Simulation summary

triclinic tin(IV) pyrophosphate in P1̄, T = 600 K by r2SCAN meta-GGA → median free path (heat carriers) 4.7 nm, median speed (heat carriers) 3.1 km/s, median lifetime (heat carriers) 1.5 ps
hexagonal palladium monotelluride, T = 300 K by r2SCAN meta-GGA (remark: metallic, and in good metals electrons carry most of the heat; the lattice part leaves out scattering by electrons, so may be too high) → electronic thermal conductivity by Wiedemann Franz at 300 K 26 W/(m K), lattice thermal conductivity 1.2 W/(m K), isotopically pure lattice thermal conductivity 1.2 W/(m K), lattice thermal conductivity in 100 nm grains 1.0 W/(m K), lattice thermal diffusivity 0.67 mm²/s, isochoric heat capacity 1.87 MJ/(m³ K), heat capacity weighted anharmonic linewidth percent of frequency 6.5